{"compound": "TiAlN2", "space_group": "I41/amd", "system": "interstitial Cl, most stable site, Cl taken from HCl with release of H2", "method": "r2SCAN+rVV10 on rescaled r2SCAN geometries", "remark": "not checked against measurements; the small cell strains the interstitial, raising its energy", "E_sol (no ZPE) [eV]": 8.37, "solution energy including r2SCAN zero-point energy [eV]": 8.39}
{"compound": "added Rh atom in a-GeO2", "system": "charge +3, Fermi level at mid-gap, mean over cells' lowest sites", "method": "PBEsol on r2SCAN geometries", "remark": "not checked against measurements; a learned potential made the glass", "incorporation energy with respect to bulk Rh [eV]": 4.16, "E_sol (ref. free Rh atom) [eV]": -2.51}
{"compound": "Ni2Si", "space_group": "Pnma", "system": "Sc on Ni's site, the lowest of the inequivalent sites, rich limits set by the pure elements or spontaneous vacancies, ignoring other compounds", "method": "PBEsol on r2SCAN geometries", "remark": "not checked against measurements", "solution energy of Sc under Ni-rich conditions, relative to bulk Sc [eV]": 0.60, "solution energy of Sc under Si-rich conditions, relative to bulk Sc [eV]": -0.34}
{"compound": "added K atom in a-ZnSnO3", "system": "charge +1, Fermi level at mid-gap, mean over cells' lowest sites", "method": "PBEsol on r2SCAN geometries", "remark": "not checked against measurements; a learned potential made the glass", "incorporation energy with respect to bulk K [eV]": -2.17, "E_sol (ref. free K atom) [eV]": -3.10}
{"compound": "Mo2C", "space_group": "Pbcn", "system": "O trapped at a vacancy of Mo, O next to 5 Mo and 2 C, including the vacancy's formation, O taken from O2 gas, removed Mo referred to the pure element", "method": "DFT (r2SCAN)", "remark": "not checked against measurements; a lower form may have been missed", "E_sol (no ZPE) [eV]": 0.87, "E_sol (with ZPE) [eV]": 0.90}
{"compound": "NbAl3 intermetallic", "space_group": "I4/mmm, no. 139", "system": "Ir_Nb", "method": "PBEsol on r2SCAN geometries", "remark": "not checked against measurements", "solution energy of Ir relative to bulk Ir and bulk Nb [eV]": 0.54}
{"compound": "TiSi2 (titanium silicide)", "space_group": "Cmcm, no. 63", "system": "Ta_i", "method": "RPBE on r2SCAN geometries", "remark": "not checked against measurements; it pushes an atom of Ti off its site", "heat of solution of Ta from bulk tantalum [eV]": 4.34}
{"compound": "TaSi2 (tantalum silicide)", "space_group": "P6222, no. 180", "system": "Pd_i", "method": "RPBE on r2SCAN geometries", "remark": "not checked against measurements", "heat of solution of Pd from bulk palladium [eV]": 2.94}
{"compound": "NbSi2 (niobium silicide)", "space_group": "P6222, no. 180", "system": "Ge_Si, rich limits set by the pure elements or spontaneous vacancies, ignoring other compounds", "method": "DFT (r2SCAN)", "remark": "not checked against measurements", "solution energy of Ge under Nb-rich conditions, relative to bulk Ge [eV]": -0.39, "solution energy of Ge under Si-rich conditions, relative to bulk Ge [eV]": 0.42}
{"compound": "added La atom in a-Zr2Al2O7", "system": "charge +3, Fermi level at mid-gap, mean over cells' lowest sites", "method": "r2SCAN+rVV10 on r2SCAN geometries", "remark": "not checked against measurements; a learned potential made the glass", "incorporation energy with respect to bulk La [eV]": -4.84, "E_sol (ref. free La atom) [eV]": -9.06}
{"compound": "Ca_i in Si-rich a-SiN:H with 13 at.% H", "system": "charge +2, Fermi level at mid-gap, mean over cells' lowest sites", "method": "PBEsol on r2SCAN geometries", "remark": "not checked against measurements; the glass is a bond-switching model", "incorporation energy with respect to bulk Ca [eV]": -0.88, "E_sol (ref. free Ca atom) [eV]": -2.99}
{"compound": "Mo3Si (molybdenum silicide)", "space_group": "Pm-3n, no. 223", "system": "Bi_Mo", "method": "DFT (r2SCAN)", "remark": "not checked against measurements", "solution energy of Bi relative to bulk Bi and bulk Mo [eV]": 5.33}
{"compound": "ZrB2", "space_group": "P6/mmm", "system": "Ag on B's site, rich limits set by the pure elements or spontaneous vacancies, ignoring other compounds", "method": "RPBE on r2SCAN geometries", "remark": "not checked against measurements; may not be converged with the cell's size", "solution energy of Ag under Zr-rich conditions, relative to bulk Ag [eV]": 4.04, "solution energy of Ag under B-rich conditions, relative to bulk Ag [eV]": 5.54}
{"compound": "VN (vanadium nitride)", "space_group": "P-6m2, no. 187", "system": "Pt_N", "method": "optB86b-vdW on r2SCAN geometries", "remark": "not checked against measurements; may not be converged with the cell's size", "solution energy of Pt relative to bulk Pt and N2 [eV]": 9.89}
{"compound": "Pd2Si (palladium silicide)", "space_group": "P-62m, no. 189", "system": "Y_Pd, the lowest of the inequivalent sites", "method": "RPBE on r2SCAN geometries", "remark": "not checked against measurements", "solution energy of Y relative to bulk Y and bulk Pd [eV]": -0.58}
{"compound": "ZrSi2 (zirconium silicide)", "space_group": "Cmcm, no. 63", "system": "Sc_Si, the lowest of the inequivalent sites", "method": "PBEsol on r2SCAN geometries", "remark": "not checked against measurements", "solution energy of Sc relative to bulk Sc and bulk Si [eV]": 0.89}